DFT results

Calculations on NdCo₂Cd (space group Pmma) with r2SCAN (remark: doubtful) yield a volume of 19 Å³/atom. Calculations on AgZnGaSe₃ (space group Cm) (uniaxially strained by +0.5% along [010]) with MACE-MPA-0 (machine-learned potential) yield a volume of 25 Å³/atom. Calculations on SrRu₂Ga₂ (space group I4/mmm) with MACE-MPA-0 (machine-learned potential) yield a volume of 20 Å³/atom. Calculations on TiCoSi (space group P-62m) (-4.5% biaxial strain in the (10-10) plane) with PBEsol yield a volume of 12 Å³/atom.